Computed values

According to DFT-HSE06, neutral Xe in an interstitial position in GaEu3O6 in Cmc2_1, orthorhombic (40-atom supercell, referenced to the pure elements) (remark: doubtful: it includes the strain energy of another functional's geometry) has an E_form of 9.62 eV.
According to DFT-HSE06, a neutral Y-on-Al antisite in Y3PtAl3Si2 in P-62m (27-atom cell, from the pure elements) (remark: doubtful: it includes the strain energy of another functional's geometry) has an E_form of 1.42 eV.
According to DFT (LDA), ordered In0.375Ga0.25Al0.375P in Pm, monoclinic (remark: doubtful: it includes the strain energy of another functional's geometry) has a heat of formation of -0.40 eV atom⁻¹.
According to WC, a (001)-cut slab of NbScGe (thickness t ≈ 7 Å (ordered-cell indices)) has a density of states within about 0.2 eV of the Fermi energy of 0.933 states/eV per atom.
At the DFT-r2SCAN level, Ti5S4 in I4/m, tetragonal shows a volume per atom of 16.4 Å³/atom.
At the r2SCAN+D3(BJ)-ATM level, a (010) slab of RhMgSi2 in Cmcm, orthorhombic (13.4 Å thick layer) shows a surface formation energy of 1.43 J/m2.
According to DFT-HSE06, a (010) slab of HgPdTl2Cl6 in C2/m, monoclinic (10.2 Å thick layer) has a mean nearest-neighbor separation of 2.448 Å, a slab thickness d between the centres of the outermost atoms of 10.21 Å and a minimum nearest-neighbour distance of 2.283 Å.
According to DFT-r2SCAN, SnY4SbSe2 in P2/m, monoclinic has a volume per atom of 27.2 Å³/atom.
According to DFT-HSE06, the (11-20) surface of MgPbSe2 in R3m (6.0 Å film) has a surface formation energy of 0.36 J/m2.
According to DFT-HSE06, a Gd-for-Ti substitution in Ti2C in I4_1/amd, tetragonal (site fraction 1/16) has a density of states within about 0.4 eV of the Fermi energy of 0.368 states/eV per atom, a spin polarisation in the vicinity of the Fermi level of -3.49 %, a M_tot per cell of 7.991 Bohr magnetons and a maximum site-projected spin moment of 7.050 Bohr magnetons.
According to DFT-PBEsol, the (100) surface of Mn5Ge in Cmmm (3.7 Å film) (remark: doubtful) has a surface formation energy of 2.80 J/m2.
At the HSEsol level, Yb9Si13Ge2 in Cm (middle pair) (remark: doubtful) shows a density of states within about 0.4 eV of the Fermi energy of 0.381 states/eV per atom.
According to DFT-r2SCAN, K3In2Br5 in I4/mmm has an a-axis lattice constant of 4.676 Å and a c-axis length of 33.08 Å.
At the DFT-PBEsol level, a Br-for-Te substitution (site 3 of 3) in Sc5GeTe5 in P-1, triclinic (site fraction 1/15) shows a density of states within about 0.4 eV of the Fermi energy of 0.339 states/eV per atom.
At the DFT-HSE06 level, neutral Al on the Sc site in AlGaZnSc in Pmmm, orthorhombic (32-atom supercell, referenced to the pure elements) (remark: doubtful: it includes the strain energy of another functional's geometry) shows an E_form of 2.91 eV.
At the DFT-HSE06 level, VMnCsCl6 in P312, trigonal shows a maximum site-projected spin moment of 4.571 Bohr magnetons.
According to r2SCAN+D3(BJ), OsOF3 in Cmcm, orthorhombic has a volume per atom of 11.6 Å³/atom.
According to DFT-r2SCAN, TiCo3Al2 in P4/mmm has a density of states within about 0.4 eV of the Fermi energy of 0.402 states/eV per atom, a spin polarisation in the vicinity of the Fermi level of 55.72 % and a maximum site-projected spin moment of 0.776 Bohr magnetons.
At the AM05 level, CuMgAs in P3m1, trigonal shows a density of states within about 0.2 eV of the Fermi energy of 0.124 states/eV per atom.
At the DFT-r2SCAN level, a Ca-for-Ba substitution (next to 3 Ba, 12 Mg and 1 Sr) in ordered Ba0.75Sr0.25Mg2 in P3m1, trigonal (site fraction 1/9) shows an a-axis lattice constant of 6.575 Å, a c-axis length of 10.52 Å, a ⟨d⟩ from the doped site to its 16 NNs of 3.827 Å and an atomic volume change ΔΩ/Ω_0 of -1.450 %.
At the TPSSh level, a Sb-for-Si substitution (site 1 of 3) in CaSiO3-walstromite (site fraction 1/6) shows a calculated largest E_g near the Fermi energy of 2.716 eV, a calculated energy gap between occupied and unoccupied states of 1.436 eV, a M_tot per cell of 1 Bohr magnetons and a maximum site-projected spin moment of 0.337 Bohr magnetons.
At the r2SCAN+SOC level, SnInSr2 in P2_1/m, monoclinic shows a density of states within about 0.2 eV of the Fermi energy of 0.526 states/eV per atom.
At the SevenNet-0 (machine-learned potential) level, NbTaScLuO8 in P2, monoclinic shows a polycrystalline transverse sound velocity of 2.846 km s⁻¹ and a θ_D^el of 410.9 K.
At the r2SCAN+rVV10 level, the (0001) surface of Co2Sn3 in P63/mmc (12.6 Å film) shows a surface formation energy of 1.02 J/m2.